DFT results

Formula & Space group & Method & ΔE$_{mix}$ vs. Amm2 W$_2$IrRh$_5$ and Amm2 V$_2$IrRh$_5$ [meV per atom] \\
\hline
VWIrRh$_5$ & Amm2 & RPA@r²SCAN & -8.018 \\